DFT results

Formula & Space group & Case & Theory & Remark & Highest Γ-point phonon frequency [cm^-1] \\
\hline
MnP-type PtGe & Pnma & -0.75% biaxial strain in the (100) plane & DFT (PBEsol) & without LO-TO splitting & 253 \\